Simulation summary

Formula, Space group, System, Method, Remark, A_iso(²⁹Si) [MHz], Axial spin-dipolar term b of the ²⁹Si A-tensor (A∥ = a_iso + 2b) [MHz]
diamond cubic Si, Fd-3m, "C on Si's site next to interstitial N, charge 0, spin 1/2, about C1 symmetry, nucleus: Si with 4 Si at 2.36 to 2.45 Å, 3.37 Å from the atom with the most spin", r2SCAN on HSE06 geometries, the isotropic part lacks core polarization, -72.6, 3.40